Relaxed structures from a DFT study of these cases:
- an O vacancy with 2 La in place of 2 Hf beside it near the interface of orthorhombic HfO2(100) on amorphous SiO2
- an O vacancy near the interface of orthorhombic HfO2(100) on amorphous SiO2

They can include metastable forms and reference structures, such as a clean host or a free molecule. Learned potentials proposed many of the starting structures, and made any amorphous part.

A periodic cell (Hf48La2O173Si37), relaxed in r2SCAN:
260
Lattice="11.2608 0 0 0.0512 11.2991 0 0 0 25.829" pbc="T T T"
O 11.155 10.245 0.028
O 6.715 1.107 0.104
O 2.868 6.028 0.137
O 4.931 7.669 0.221
O 9.284 1.943 0.311
O 0.349 6.787 0.29
O 7.244 8.873 0.264
O 4.871 4.177 0.378
O 2.446 10.934 0.375
Hf 2.404 1.864 0.938
Hf 9.076 4.146 0.949
Hf 1.097 4.981 0.939
Hf 3.553 9.317 1.066
Hf 11.252 8.594 1.172
Hf 6.811 10.726 1.229
Hf 5.886 2.827 1.32
Hf 4.618 5.891 1.277
Hf 10.433 0.638 1.431
Hf 8.201 7.412 1.39
O 8.761 10.736 1.728
O 4.234 1.632 1.75
O 10.867 3.734 1.841
O 6.556 6.222 1.852
O 1.857 8.448 1.862
O 0.954 1.129 2.442
O 2.021 3.432 2.396
O 7.669 3.36 2.397
O 5.317 10.091 2.364
O 9.89 7.938 2.537
O 3.196 5.609 2.635
O 8.859 5.627 2.571
O 4.15 7.921 2.643
O 6.478 1.052 2.682
O 11.005 10.22 2.662
O 0.714 6.159 2.938
O 5.286 4.051 2.989
O 7.484 8.662 2.983
O 3.021 10.713 3.012
O 9.778 1.653 3.106
Hf 4.605 0.557 3.578
Hf 0.269 2.884 3.6
Hf 7.033 5.149 3.628
Hf 2.411 7.344 3.6
Hf 9.245 9.699 3.696
Hf 5.635 8.608 3.945
Hf 7.928 1.851 3.99
Hf 3.418 4.106 3.99
Hf 10.264 6.328 4.014
Hf 1.268 10.88 3.968
O 3.467 2.007 4.406
O 10.299 4.263 4.507
O 5.797 6.541 4.458
O 1.245 8.79 4.487
O 8.069 11.096 4.493
O 0.51 1.336 5.02
O 7.274 3.605 5.027
O 9.536 8.131 5.041
O 5.043 10.365 4.988
O 2.734 5.859 5.096
O 6.16 1.341 5.239
O 1.661 3.598 5.172
O 8.428 5.862 5.202
O 3.934 8.101 5.247
O 10.678 10.395 5.241
O 9.12 2.062 5.748
O 4.655 4.3 5.686
O 0.153 6.56 5.736
O 6.926 8.842 5.664
O 2.436 11.082 5.715
Hf 2.298 1.849 6.241
Hf 4.555 6.375 6.248
Hf 6.84 10.904 6.241
Hf 9.079 4.123 6.271
Hf 0.069 8.672 6.258
Hf 10.328 0.676 6.606
Hf 5.86 2.91 6.593
Hf 1.354 5.171 6.635
Hf 8.088 7.481 6.592
Hf 3.622 9.692 6.6
O 4.143 1.744 7.057
O 6.394 6.291 7.098
O 1.913 8.525 7.098
O 8.655 10.815 7.127
O 10.897 4.004 7.165
O 0.841 1.207 7.619
O 9.874 8.009 7.632
O 5.396 10.232 7.591
O 7.631 3.479 7.689
O 3.145 5.705 7.664
O 2.03 3.422 7.807
O 8.766 5.723 7.818
O 11.02 10.251 7.822
O 6.503 1.211 7.858
O 4.256 8 7.869
O 5.283 4.026 8.338
O 9.741 1.772 8.424
O 0.775 6.263 8.38
O 7.492 8.547 8.351
O 3.032 10.798 8.383
Hf 4.745 0.645 8.837
Hf 0.24 2.886 8.897
Hf 6.93 5.267 8.857
Hf 2.482 7.5 8.856
Hf 9.207 9.809 8.921
Hf 3.476 4.098 9.207
Hf 10.148 6.535 9.153
Hf 1.169 10.876 9.249
Hf 7.895 1.934 9.296
Hf 5.667 8.698 9.299
O 1.15 8.759 9.617
O 3.64 2.078 9.697
O 5.625 6.567 9.717
O 8.029 11.204 9.807
O 10.412 4.433 9.898
O 0.623 1.347 10.223
O 2.752 5.905 10.224
O 9.52 8.235 10.237
O 5.138 10.485 10.194
O 1.649 3.661 10.36
O 7.214 3.815 10.369
O 8.392 6.016 10.364
O 10.636 10.454 10.4
O 6.142 1.516 10.57
O 3.905 8.209 10.628
O 11.184 6.67 11.009
O 6.899 8.845 10.992
O 8.975 2.329 11.062
O 4.56 4.28 11.078
O 2.115 10.643 11.193
Hf 9.007 4.318 11.41
Hf 1.16 5.263 11.413
Hf 4.428 6.385 11.447
Hf 0.136 8.776 11.442
La 2.515 1.641 11.625
Hf 6.748 10.883 11.591
Hf 8.177 7.551 11.866
Hf 5.955 3.002 11.998
La 10.141 0.73 12.171
O 6.366 6.22 12.152
O 1.784 8.175 12.302
O 10.958 3.987 12.491
Hf 3.267 9.481 12.475
O 8.44 10.817 12.509
O 2.436 5.694 12.914
O 9.873 8.149 12.861
O 6.054 1.13 13.033
O 8.802 5.717 12.986
O 5.381 10.073 13.115
O 3.47 0.334 13.236
O 7.52 3.663 13.213
O 11.164 10.177 13.165
O 4.533 7.361 13.323
O 4.403 3.035 13.365
O 1.846 3.07 13.546
Si 6.082 6.979 13.623
O 7.256 8.044 13.634
Si 4.966 0.199 13.847
Si 0.362 3.674 13.93
Si 7.875 4.997 14.138
Si 10.344 9.116 14.082
Si 3.257 3.233 14.443
O 2.73 9.454 14.413
Si 2.189 5.758 14.548
O 10.867 2.384 14.56
O 6.505 5.75 14.641
O 0.677 5.056 14.694
O 0.227 8.382 14.95
O 3.24 4.68 15.147
O 9.169 9.525 15.124
O 2.326 7.066 15.439
Si 1.787 8.605 15.362
O 5.021 0.469 15.475
O 3.021 2.084 15.55
O 8.809 4.858 15.463
O 0.354 0.173 15.917
Si 10.998 1.655 16.04
Si 4.288 1.589 16.419
O 9.47 1.486 16.508
O 5.166 2.969 16.549
O 9.363 7.289 16.486
Si 9.094 8.89 16.623
Si 9.377 5.703 16.752
O 1.655 9.342 16.832
O 0.558 2.673 16.997
O 10.804 5.047 17.144
Si 0.471 10.393 17.165
O 7.567 3.006 17.367
O 7.662 9.13 17.393
O 10.302 9.639 17.426
Si 8.751 2.051 17.839
Si 6.09 3.47 17.778
O 3.834 1.192 17.931
Si 11.13 3.735 18.037
O 8.584 5.427 18.113
O 6.064 5.046 18.169
O 0.668 0.062 18.453
O 9.849 2.933 18.648
O 8.182 0.801 18.661
Si 7.021 8.847 18.879
Si 7.303 5.724 19.012
O 5.653 2.634 19.086
O 7.274 7.303 19.221
O 5.423 9.005 19.207
O 0.795 4.165 19.267
Si 4.351 1.732 19.393
O 1.257 6.785 19.613
O 0.676 9.319 19.891
O 7.781 9.83 19.916
Si 0.344 10.882 19.959
Si 8.504 11.264 20.014
O 4.827 0.465 20.242
Si 1.187 5.321 20.312
O 10.059 11.071 20.275
O 3.353 2.581 20.37
O 3.098 8.546 20.434
O 7.485 5.029 20.452
Si 1.54 8.124 20.488
Si 4.69 8.683 20.639
O 2.662 5.036 20.869
O 1.092 0.4 21.079
O 7.916 0.843 21.229
O 5.1 4.333 21.16
O 5.275 7.344 21.339
Si 3.6 3.853 21.391
O 0.206 5.412 21.607
Si 6.584 4.563 21.71
Si 4.726 0.084 21.816
O 5.016 9.799 21.774
O 0.949 7.889 21.981
O 7.181 3.183 22.265
O 3.294 0.415 22.411
Si 1.718 0.65 22.536
Si 7.248 1.594 22.454
O 5.797 0.924 22.685
Si 0.425 6.555 22.757
O 6.498 5.683 22.879
Si 5.497 6.961 22.903
O 3.407 3.653 22.992
O 1.412 2.138 23.098
O 4.089 6.682 23.625
O 10.334 6.706 23.622
O 1.218 10.889 23.639
O 6.217 8.161 23.744
O 8.179 1.392 23.768
O 1.616 6.224 23.783
Si 2.521 2.852 24.096
Si 2.81 6.963 24.616
O 3.316 1.744 24.937
O 2.65 8.493 25.11
Si 7.935 1.943 25.246
Si 10.145 6.439 25.228
Si 5.876 8.685 25.219
Si 1.142 11.082 25.227
O 1.875 3.595 25.445
O 10.64 4.795 25.493
O 7.431 3.444 25.579
O 5.201 10.116 25.568
O 0.588 1.255 25.741
O 8.599 5.907 25.792
O 9.651 7.992 25.805

A periodic cell (Hf48La2O173Si37, charge +1, net moment 1 μB), relaxed in r2SCAN:
260
Lattice="11.2608 0 0 0.0512 11.2991 0 0 0 25.829" pbc="T T T"
O 11.146 10.246 0.025
O 6.706 1.1 0.11
O 2.847 6.024 0.136
O 4.922 7.671 0.221
O 9.272 1.936 0.313
O 0.328 6.776 0.288
O 7.23 8.87 0.259
O 4.853 4.163 0.386
O 2.434 10.93 0.37
Hf 2.401 1.858 0.92
Hf 9.063 4.137 0.94
Hf 1.079 4.963 0.906
Hf 3.538 9.306 1.046
Hf 11.236 8.587 1.158
Hf 6.798 10.718 1.226
Hf 5.88 2.815 1.318
Hf 4.604 5.887 1.258
Hf 10.427 0.631 1.424
Hf 8.187 7.406 1.379
O 8.751 10.728 1.734
O 4.226 1.619 1.751
O 10.852 3.732 1.839
O 6.54 6.214 1.852
O 1.839 8.446 1.859
O 0.943 1.127 2.442
O 2.014 3.431 2.384
O 7.662 3.354 2.4
O 5.306 10.092 2.37
O 9.875 7.933 2.529
O 3.204 5.612 2.637
O 8.845 5.622 2.571
O 4.135 7.928 2.643
O 6.474 1.045 2.691
O 10.995 10.214 2.667
O 0.706 6.157 2.945
O 5.281 4.029 3
O 7.469 8.658 2.984
O 3.007 10.711 3.026
O 9.771 1.645 3.11
Hf 4.593 0.549 3.571
Hf 0.261 2.878 3.587
Hf 7.018 5.141 3.617
Hf 2.391 7.341 3.583
Hf 9.228 9.694 3.683
Hf 5.617 8.605 3.937
Hf 7.924 1.843 3.987
Hf 3.408 4.101 3.974
Hf 10.251 6.323 4
Hf 1.255 10.876 3.966
O 3.454 2.001 4.408
O 10.287 4.258 4.51
O 5.782 6.538 4.461
O 1.234 8.785 4.497
O 8.068 11.088 4.512
O 0.502 1.332 5.025
O 7.27 3.597 5.029
O 9.524 8.127 5.035
O 5.031 10.361 4.998
O 2.724 5.856 5.091
O 1.645 3.599 5.159
O 8.411 5.86 5.201
O 6.162 1.33 5.251
O 3.921 8.099 5.258
O 10.661 10.393 5.262
O 4.642 4.291 5.688
O 0.135 6.559 5.746
O 6.915 8.842 5.667
O 2.417 11.072 5.732
O 9.117 2.055 5.766
Hf 2.292 1.844 6.222
Hf 4.542 6.369 6.235
Hf 0.053 8.666 6.25
Hf 6.831 10.89 6.239
Hf 9.069 4.12 6.256
Hf 10.319 0.665 6.614
Hf 5.85 2.901 6.578
Hf 1.349 5.171 6.61
Hf 8.078 7.477 6.577
Hf 3.61 9.685 6.598
O 4.145 1.71 7.042
O 6.379 6.3 7.102
O 1.883 8.535 7.125
O 10.886 4.009 7.172
O 8.634 10.826 7.168
O 0.831 1.202 7.627
O 9.855 8.009 7.627
O 5.381 10.227 7.609
O 7.621 3.472 7.687
O 3.123 5.716 7.657
O 2.037 3.421 7.764
O 8.757 5.72 7.812
O 6.503 1.199 7.889
O 4.232 7.999 7.886
O 11 10.249 7.866
O 5.277 4.03 8.321
O 0.76 6.257 8.411
O 7.469 8.559 8.355
O 3.023 10.769 8.416
O 9.73 1.781 8.476
Hf 4.728 0.643 8.825
Hf 6.912 5.261 8.834
Hf 0.253 2.889 8.854
Hf 2.447 7.517 8.863
Hf 9.195 9.792 8.928
Hf 10.129 6.529 9.143
Hf 3.468 4.121 9.168
Hf 7.871 1.944 9.295
Hf 5.642 8.694 9.292
Hf 1.172 10.85 9.282
O 3.626 2.091 9.628
O 5.631 6.576 9.739
O 1.132 8.755 9.703
O 10.433 4.42 9.932
O 8.073 11.211 9.924
O 0.624 1.357 10.236
O 2.731 5.912 10.211
O 9.473 8.202 10.197
O 5.143 10.502 10.246
O 1.654 3.65 10.297
O 8.376 5.958 10.334
O 7.213 3.793 10.352
O 10.634 10.423 10.471
O 6.104 1.513 10.579
O 3.905 8.217 10.657
O 6.895 8.889 10.988
O 4.528 4.255 11.06
O 11.118 6.678 11.079
O 8.88 2.281 11.164
O 2.133 10.733 11.217
Hf 1.102 5.235 11.339
Hf 8.998 4.299 11.431
Hf 4.376 6.369 11.464
La 2.612 1.715 11.6
Hf 0.077 8.741 11.558
Hf 6.732 10.912 11.57
Hf 8.07 7.472 11.766
La 10.334 0.849 12.024
Hf 5.977 3.031 12.008
O 6.316 6.14 12.168
O 1.78 8.286 12.338
O 10.959 3.919 12.446
Hf 3.301 9.55 12.438
O 2.369 5.734 12.834
O 9.609 8.306 12.769
O 8.465 10.706 12.75
O 6.133 1.149 13.035
O 8.813 5.726 12.964
O 5.42 10.11 13.122
O 3.541 0.403 13.198
O 7.545 3.682 13.214
O 4.503 7.308 13.348
O 10.918 10.264 13.271
O 4.445 3.082 13.386
O 1.87 3.104 13.52
Si 6.053 6.933 13.636
O 7.195 8.026 13.571
Si 9.404 9.677 13.634
Si 5.014 0.245 13.856
Si 0.368 3.67 13.901
Si 7.908 5.01 14.147
Si 3.271 3.301 14.438
O 2.794 9.552 14.385
O 10.875 2.381 14.515
Si 2.123 5.814 14.472
O 0.632 5.075 14.63
O 6.536 5.747 14.666
O 0.202 8.588 14.682
O 3.21 4.775 15.082
O 8.874 9.634 15.14
Si 1.755 8.724 15.249
O 2.168 7.144 15.333
O 8.86 4.869 15.449
O 5.043 0.54 15.471
O 3.033 2.156 15.544
O 0.354 0.227 15.889
Si 10.985 1.694 16.019
Si 4.297 1.657 16.419
O 9.428 7.332 16.351
O 9.455 1.544 16.48
O 5.16 3.043 16.552
Si 9.046 8.901 16.574
Si 9.408 5.762 16.721
O 1.598 9.363 16.753
O 0.547 2.729 16.954
Si 0.429 10.422 17.108
O 10.825 5.113 17.15
O 10.252 9.684 17.329
O 7.567 3.075 17.358
O 7.647 9.033 17.421
Si 8.745 2.106 17.82
Si 6.091 3.529 17.787
O 3.839 1.235 17.918
Si 11.138 3.78 18.019
O 8.575 5.557 18.067
O 6.071 5.1 18.19
O 0.64 0.056 18.42
O 8.175 0.851 18.633
O 9.847 2.989 18.62
Si 7.008 8.837 18.916
Si 7.322 5.76 19.033
O 5.659 2.666 19.079
O 5.401 8.983 19.201
O 0.815 4.173 19.252
Si 4.36 1.759 19.386
O 7.283 7.32 19.363
O 1.252 6.788 19.602
O 0.62 9.308 19.861
O 7.738 9.89 19.9
Si 0.318 10.878 19.929
Si 8.432 0.011 19.987
O 4.832 0.483 20.222
O 10.037 11.095 20.241
Si 1.194 5.327 20.304
O 3.359 2.6 20.363
O 7.518 4.983 20.433
O 3.057 8.588 20.419
Si 1.508 8.137 20.471
Si 4.652 8.687 20.628
O 2.667 5.053 20.872
O 1.081 0.375 21.058
O 7.917 0.901 21.204
O 5.11 4.348 21.159
O 5.203 7.342 21.34
Si 3.608 3.869 21.385
O 0.204 5.411 21.595
Si 6.599 4.57 21.701
Si 4.722 0.091 21.793
O 5.004 9.805 21.753
O 0.926 7.896 21.968
O 7.17 3.2 22.305
O 3.289 0.423 22.388
Si 7.241 1.606 22.45
Si 1.71 0.64 22.511
O 5.795 0.922 22.67
Si 0.411 6.558 22.741
O 6.515 5.713 22.849
Si 5.479 6.962 22.892
O 3.406 3.652 22.985
O 1.405 2.128 23.08
O 4.092 6.653 23.647
O 10.321 6.699 23.612
O 1.216 10.886 23.629
O 6.19 8.172 23.732
O 8.167 1.379 23.767
O 1.601 6.23 23.774
Si 2.514 2.843 24.073
Si 2.799 6.953 24.608
O 3.307 1.74 24.928
O 2.641 8.484 25.108
Si 7.925 1.933 25.241
Si 10.128 6.432 25.215
Si 5.863 8.686 25.209
Si 1.133 11.081 25.214
O 1.863 3.587 25.425
O 10.622 4.783 25.479
O 7.418 3.434 25.582
O 5.188 10.116 25.573
O 0.579 1.252 25.738
O 8.585 5.901 25.79
O 9.635 7.987 25.795

A periodic cell (Hf48La2O173Si37, charge +1, net moment 1 μB), relaxed in r2SCAN:
260
Lattice="11.2608 0 0 0.0512 11.2991 0 0 0 25.829" pbc="T T T"
O 11.131 10.236 0.008
O 6.688 1.097 0.097
O 2.845 6.026 0.125
O 4.905 7.663 0.225
O 9.254 1.927 0.296
O 0.319 6.775 0.292
O 7.214 8.865 0.281
O 4.841 4.163 0.379
O 2.417 10.929 0.372
Hf 2.379 1.849 0.929
Hf 9.047 4.13 0.934
Hf 1.071 4.967 0.919
Hf 3.521 9.314 1.075
Hf 11.222 8.587 1.162
Hf 6.777 10.721 1.228
Hf 5.856 2.809 1.311
Hf 4.588 5.881 1.266
Hf 10.405 0.623 1.412
Hf 8.171 7.394 1.393
O 8.726 10.718 1.732
O 4.206 1.613 1.756
O 10.839 3.718 1.822
O 6.523 6.203 1.856
O 1.826 8.433 1.864
O 0.92 1.112 2.423
O 7.638 3.343 2.39
O 1.993 3.412 2.395
O 5.301 10.071 2.383
O 9.865 7.921 2.538
O 3.167 5.59 2.623
O 8.827 5.608 2.572
O 10.974 10.203 2.642
O 6.444 1.04 2.686
O 4.119 7.906 2.654
O 0.683 6.136 2.943
O 5.256 4.026 2.994
O 7.455 8.62 3.006
O 2.997 10.694 2.995
O 9.74 1.635 3.095
Hf 4.577 0.532 3.575
Hf 0.232 2.869 3.582
Hf 6.999 5.124 3.621
Hf 2.375 7.318 3.591
Hf 9.203 9.684 3.679
Hf 1.238 10.859 3.941
Hf 7.893 1.831 3.983
Hf 3.389 4.083 3.977
Hf 10.23 6.304 4.007
Hf 5.602 8.578 3.955
O 3.442 1.982 4.412
O 10.262 4.244 4.501
O 5.764 6.51 4.473
O 1.216 8.771 4.487
O 8.025 11.073 4.501
O 0.481 1.308 4.982
O 7.236 3.582 5.029
O 9.495 8.111 5.049
O 5.003 10.34 5.004
O 2.703 5.827 5.083
O 1.624 3.572 5.163
O 8.39 5.84 5.213
O 10.631 10.377 5.198
O 6.125 1.317 5.264
O 3.903 8.066 5.269
O 9.086 2.052 5.739
O 4.615 4.263 5.703
O 0.117 6.54 5.743
O 6.882 8.816 5.69
O 2.405 11.051 5.698
Hf 2.273 1.821 6.215
Hf 4.516 6.328 6.249
Hf 11.287 8.652 6.226
Hf 9.032 4.103 6.269
Hf 6.782 10.879 6.251
Hf 10.285 0.649 6.543
Hf 5.834 2.882 6.617
Hf 1.316 5.136 6.612
Hf 8.048 7.445 6.591
Hf 3.583 9.664 6.604
O 4.105 1.724 7.098
O 6.354 6.256 7.128
O 1.856 8.5 7.117
O 8.604 10.815 7.124
O 10.851 3.99 7.152
O 0.768 1.195 7.54
O 3.085 5.671 7.647
O 5.359 10.2 7.631
O 7.598 3.458 7.704
O 9.83 7.996 7.657
O 10.988 10.216 7.734
O 2 3.381 7.784
O 8.736 5.703 7.844
O 6.452 1.203 7.92
O 4.184 7.964 7.906
O 2.99 10.799 8.34
O 9.673 1.755 8.439
O 5.259 3.998 8.374
O 0.719 6.221 8.409
O 7.44 8.496 8.368
Hf 4.657 0.629 8.871
Hf 0.198 2.868 8.854
Hf 6.91 5.226 8.871
Hf 2.396 7.455 8.85
Hf 9.168 9.803 8.872
Hf 1.105 10.891 9.147
Hf 3.434 4.033 9.2
Hf 10.093 6.549 9.184
Hf 7.887 1.841 9.345
Hf 5.625 8.614 9.278
O 5.591 6.527 9.748
O 1.14 8.764 9.688
O 3.558 2.033 9.763
O 7.875 11.106 9.787
O 10.42 4.433 9.96
O 0.607 1.329 10.065
O 2.765 5.85 10.195
O 10.56 10.492 10.242
O 1.591 3.652 10.308
O 9.439 8.264 10.279
O 4.956 10.39 10.266
O 7.264 3.725 10.391
O 8.384 5.974 10.403
O 6.052 1.453 10.631
O 3.814 8.143 10.723
O 11.226 6.797 10.996
O 6.766 8.735 11.017
O 4.548 4.21 11.106
O 2.101 10.704 11.078
O 8.955 2.166 11.283
Hf 1.091 5.284 11.315
Hf 9.032 4.234 11.45
Hf 11.203 8.99 11.381
Hf 4.404 6.3 11.498
Hf 6.647 10.775 11.51
La 2.195 1.673 11.639
Hf 8.135 7.517 11.898
Hf 5.971 2.983 11.99
O 6.364 6.067 12.188
Hf 3.374 9.653 12.184
O 1.719 8.427 12.423
O 11.011 4.062 12.522
O 8.3 10.515 12.481
O 2.392 5.846 12.788
O 9.852 8.2 12.864
O 3.642 0.513 13.005
O 8.822 5.681 12.977
O 6.309 1.078 13.126
O 5.344 10.078 13.135
O 10.884 10.456 13.125
La 9.102 0.954 13.281
O 7.688 3.539 13.294
O 4.543 7.156 13.424
O 4.61 3.087 13.494
O 1.974 3.261 13.509
Si 6.093 6.803 13.677
O 7.22 7.926 13.674
Si 5.027 0.263 13.811
Si 0.482 3.816 13.938
Si 10.264 9.255 14.028
O 2.577 9.633 14.108
Si 7.982 4.93 14.175
Si 3.369 3.382 14.432
Si 2.268 5.922 14.44
O 11.025 2.524 14.606
O 0.777 5.199 14.697
O 6.588 5.605 14.694
O 0.189 8.579 14.882
O 3.355 4.875 15.037
O 9.106 9.643 15.118
Si 1.764 8.768 15.199
O 2.354 7.265 15.285
O 4.954 0.535 15.434
O 3.02 2.244 15.529
O 8.966 4.865 15.466
O 0.392 0.291 15.903
Si 11.114 1.789 16.081
O 9.528 1.638 16.419
Si 4.263 1.679 16.395
O 9.412 7.351 16.436
O 5.181 3.028 16.537
Si 9.121 8.946 16.611
O 1.747 9.495 16.672
Si 9.451 5.769 16.754
O 0.644 2.762 17.079
Si 0.528 10.47 17.117
O 10.879 5.148 17.203
O 7.577 3.041 17.335
O 7.707 9.171 17.4
O 10.37 9.69 17.355
Si 8.791 2.124 17.798
Si 6.104 3.509 17.777
O 3.797 1.27 17.896
Si 11.176 3.824 18.089
O 8.598 5.49 18.073
O 6.09 5.079 18.181
O 0.716 0.099 18.429
O 8.281 0.825 18.579
O 9.868 3.008 18.622
Si 7.044 8.89 18.884
Si 7.334 5.771 19.008
O 5.666 2.638 19.062
O 7.321 7.351 19.228
O 5.442 9.018 19.195
O 0.827 4.197 19.335
Si 4.336 1.77 19.37
O 1.317 6.812 19.636
O 0.71 9.338 19.837
O 7.781 9.909 19.898
Si 0.382 10.9 19.933
Si 8.495 0.024 19.972
O 4.769 0.467 20.183
O 10.094 11.088 20.238
O 3.367 2.626 20.364
O 7.518 5.072 20.444
Si 1.23 5.364 20.361
Si 1.562 8.166 20.5
O 3.115 8.609 20.469
Si 4.715 8.716 20.638
O 2.696 5.074 20.931
O 1.127 0.404 21.062
O 7.967 0.949 21.157
O 5.142 4.33 21.163
O 5.278 7.368 21.336
Si 3.636 3.874 21.412
O 0.208 5.464 21.618
Si 6.622 4.603 21.709
O 5.088 9.839 21.749
Si 4.738 0.115 21.769
O 0.927 7.948 21.979
O 7.256 3.244 22.274
O 3.318 0.405 22.413
Si 7.28 1.649 22.408
Si 1.741 0.65 22.528
O 5.81 1.008 22.58
Si 0.407 6.612 22.763
O 6.51 5.72 22.876
Si 5.491 6.983 22.902
O 3.447 3.65 23.009
O 1.439 2.142 23.081
O 4.082 6.694 23.62
O 10.313 6.734 23.625
O 1.22 10.892 23.623
O 8.155 1.379 23.748
O 6.196 8.186 23.75
O 1.601 6.266 23.776
Si 2.536 2.85 24.094
Si 2.803 6.976 24.614
O 3.315 1.737 24.943
O 2.635 8.503 25.117
Si 7.906 1.93 25.227
Si 10.116 6.434 25.225
Si 5.85 8.685 25.229
Si 1.12 11.076 25.211
O 1.864 3.588 25.435
O 10.612 4.787 25.476
O 7.404 3.431 25.567
O 5.174 10.115 25.587
O 0.563 1.248 25.724
O 8.571 5.896 25.791
O 9.617 7.983 25.81
